Computed values

At the GGA-PBEsol level, ordered Ta0.75Nb0.25C [Pmm2, #25] (uniaxial strain ε = +1.5% along [001]) shows a density of states within about 0.2 eV of the Fermi level of 0.862 states/eV per atom. At the GGA-PBEsol level, ordered Hf0.5Ti0.5N [P4/mmm, #123] shows a density of 10.11 g/cm³, a mean distance to the nearest neighbour of 2.183 Å, a lattice constant a of 3.094 Å, a lattice constant c of 4.366 Å and a mean distance from the Ti site to its 6 nearest neighbours of 2.186 Å. According to GGA-PBE, a sheet of ZrSnSSe3 (+3.6% uniaxial strain along a shortest lattice vector) (remark: doubtful) has an energy relative to the unstrained cell of 7.184 meV/atom. According to MACE-MPA-0 (machine-learned potential), the Ti-Ni-Al compound TiNiAl2 [I4/mmm, #139] (uniaxial strain ε = +3% along [001]) (remark: without LO-TO splitting) has a highest zone-center phonon frequency of 333 cm⁻¹.